DFT results

Hf2SnGeO8 (Cmm2), titanium dopant on a tin site, 1 out of 4
functional: HSE06
calculated largest gap near E_F: 4.143 eV
calculated energy gap between occupied and unoccupied states: 4.143 eV

ScRu2Ga2 (P4/mbm), Cd substituting for Ga, 1 in 12
functional: HSE06
electronic DOS in a window of about ±0.4 eV centered on the Fermi energy: 0.291 states/eV per atom

Zr2Ag4Zn3 (Fmmm)
functional: SevenNet-l3i5 (machine-learned potential)
remark: without LO-TO splitting
maximum zone-center phonon frequency (no LO-TO splitting): 254 1/cm

YCuO3(010) slab (Pbcm), thickness t = 12.1 Å
functional: HSE06
electron affinity (EA): 4.4 eV

ZnInF6 (R-3)
functional: PBEsol
V/N: 14 Å³/atom

In3Al5N6P2 (P3m1), germanium dopant on an aluminum site (site 2 of 5), 1 out of 15
functional: HSE06
electronic DOS in a window of about ±0.4 eV centered on the Fermi energy: 0.057 states/eV per atom

Hf4MnRh3 (P4/mmm)
functional: HSE06
electronic DOS in a window of about ±0.2 eV centered on the Fermi energy: 0.558 states/eV per atom

Ta4V4Ga3Ge (P2/m)
functional: r2SCAN
formation enthalpy: -0.3 eV/atom